DFT results

[HSEsol] CuTa2O6 (Imm2), (100) surface, 5.7 Å film (remark: doubtful: it includes the strain energy of another functional's geometry): surface energy = 0.86 J/m²
[LDA] Ba2SbSnP (P21/m), (100) surface, 22.1 Å film: surface energy = 0.42 J/m²
[LDA] MgYHgTl (F-43m), (110) surface, 15.3 Å film (remark: doubtful: it includes the strain energy of another functional's geometry): surface energy = 0.88 J/m²
[PET-MAD-S 1.6 (machine-learned potential)] CuSnBiTe3 (P21/m), (110) surface, 7.7 Å film: surface energy = 0.22 J/m²
[r2SCAN] Ta2Nb2CN (P3m1), (11-20) surface, 4.7 Å film: surface energy = 3.09 J/m²
[PBEsol] LiUN2 (I41/amd), (001) surface, 5.5 Å film: surface energy = 0.87 J/m²
[BEEF-vdW] InGaAl3Sb5 (Cm), (010) surface, 8.8 Å film (remark: doubtful: it includes the strain energy of another functional's geometry): surface energy = 0.52 J/m²
[HISS] Sc2ZrO (P63/mmc), (11-20) surface, 4.7 Å film (remark: doubtful: it includes the strain energy of another functional's geometry): surface energy = 1.50 J/m²
[HISS] Pb3CdSeTe3 (Amm2), (010) surface, 13.2 Å film (remark: doubtful: it includes the strain energy of another functional's geometry): surface energy = 0.42 J/m²
[r2SCAN] Ba2La4As3N2 (I4/mmm), (101) surface, 4.8 Å film: surface energy = 0.59 J/m²
[PET-OMat-S (machine-learned potential)] BaPd2Au (R-3m), (10-10) surface, 4.0 Å film: surface energy = 0.84 J/m²
[PET-OMAD-S (machine-learned potential)] ScHf2Zr3N6 (C2/m), (010) surface, 14.4 Å film: surface energy = 3.05 J/m²
[PBEsol] marcasite FeS2 (Pnnm), (100) surface, 11.0 Å film: surface energy = 2.15 J/m²
[HSE06] Sn2MnTe4 (C2/m), (110) surface, 11.7 Å film (remark: doubtful: it includes the strain energy of another functional's geometry): surface energy = 0.26 J/m²
[HSE06] YFe2BSi (I4mm), (100) surface, 3.7 Å film (remark: doubtful: it includes the strain energy of another functional's geometry): surface energy = 1.79 J/m²
[r2SCAN] Pd3CuZn (Cmcm), (001) surface, 6.1 Å film: surface energy = 1.62 J/m²
[HSE06] Cu3Al (P63/mmc), (0001) surface, 8.4 Å film (remark: doubtful: it includes the strain energy of another functional's geometry): surface energy = 1.34 J/m²
[HSE06] CdHg2SeO6 (P-1), (001) surface, 13.9 Å film: surface energy = 0.23 J/m²
[r2SCAN] HgP2 (Cm), (11-20) surface, 10.0 Å film: surface energy = 0.43 J/m²
[PET-MAD-S 1.6 (machine-learned potential)] Ag2Cu7Al3 (Imm2), (010) surface, 5.5 Å film: surface energy = 1.83 J/m²
[PBEsol] AuCu2Sn3 (P-3m1), (10-10) surface, 3.6 Å film: surface energy = 0.74 J/m²
[r2SCAN+D4+SOC] BaSI (C2/m), (010) surface, 9.5 Å film (remark: doubtful: it includes the strain energy of another functional's geometry): surface energy = 0.35 J/m²
[PET-OMAD-S (machine-learned potential)] PtAu4Ag (Cmc21), (010) surface, 22.1 Å film (remark: doubtful: the cells may differ in a second way, such as a distortion that only some of them made, so their differences needn't come from the stated change): surface energy = 1.17 J/m²
[r2SCAN] Y3PdAg2 (P4/mmm), (110) surface, 5.0 Å film: surface energy = 1.03 J/m²